Simulation summary

r2SCAN predicts that O_i point defect near the interface of a-HfO$_2$ on a-Al$_2$O$_3$ (site in a-Al$_2$O$_3$ at 0.9 Å from interface no. 2, bound to 2 O in the +2 state and to 2 Al plus 2 Hf in the -2 state) (remark: one site in one model; shallow levels aren't counted; the defect moves or rebonds away from this site) has a stable charge state q at E$_F$ = E$_V$ (amorphous HfO$_2$) of 0.00 e and a q at E$_F$ = E$_{CBM}$ of amorphous HfO$_2$ of -2 e.
HISS predicts that O_i point defect near the interface of a-HfO$_2$ on a-SiO$_2$ (in a-HfO$_2$, 1.3 Å from interface 1, nearest neighbours 3 Hf (q = +1) and 1 Hf + 1 Si (q = -2)) (remark: one site in one model; shallow levels aren't counted; includes a wider rearrangement of the stack; the defect moves or rebonds away from this site; its depth differs with its charge) has a stable charge state q at E$_F$ = E$_V$ (amorphous HfO$_2$) of 1 e and a q at E$_F$ = E$_{CBM}$ of amorphous HfO$_2$ of -2 e.